Computed values

Crystal & Symmetry & System & Method & Remark & Isotropic hyperfine parameter a for ²⁷Al [MHz] & Axial part b of the aluminum-27 hyperfine interaction (A∥ = A$_{iso}$ + 2b) [MHz] \\
\hline
wurtzite AlN & P63mc & Co on Al's site, charge 0, spin 2, about Cs symmetry, nucleus: Al with 4 N at 1.89 to 1.91 Å, 3.06 Å from the atom with the most spin & PBEsol on HSE06 geometries & not a gapped ground state in this method; the isotropic part lacks core polarization & 3.07 & 0.85 \\
α-Al$_{2}$O$_{3}$ & R-3c, No. 167 & vacant aluminum site paired with a gallium dopant on an aluminum site, charge -2, spin 1/2, about C1 symmetry, nucleus: Al with 6 O at 1.83 to 1.96 Å, 1.86 Å from the atom with the most spin & DD-PBE0 on HSE06 geometries & the isotropic part lacks core polarization & -25.6 & 1.35 \\